{"compound": "MnSbS3", "space_group": "R-3", "system": "-2.4% biaxial strain in the (0001) plane, other dimensions held", "method": "rVV10", "average nearest-neighbor distance ⟨dNN⟩ [Å]": 2.397, "shortest S–neighbor distance in the first coordination shell [Å]": 2.337, "distance from S to its farthest first-shell neighbor [Å]": 2.947}
{"compound": "tin dioxide (SnO2)", "space_group": "Pbcn", "system": "at the lattice parameters of PbO2", "method": "r²SCAN", "average nearest-neighbor distance ⟨dNN⟩ [Å]": 2.140, "average Sn-site bond length (6 nearest neighbors) [Å]": 2.163}
{"compound": "NbZrHf2O8", "space_group": "P-4m2", "system": "+1.5% uniaxial deformation along [110], cell otherwise fixed", "method": "r²SCAN", "average nearest-neighbor distance ⟨dNN⟩ [Å]": 2.059, "shortest Zr–neighbor distance in the first coordination shell [Å]": 2.072, "distance from Zr to its farthest first-shell neighbor [Å]": 2.072}
{"compound": "TiWRh2", "space_group": "P4/mmm", "system": "+1.6% biaxial strain in the (001) plane, other dimensions held", "method": "GGA-PBEsol", "average nearest-neighbor distance ⟨dNN⟩ [Å]": 2.733, "shortest Ti–neighbor distance in the first coordination shell [Å]": 2.732, "distance from Ti to its farthest first-shell neighbor [Å]": 2.827}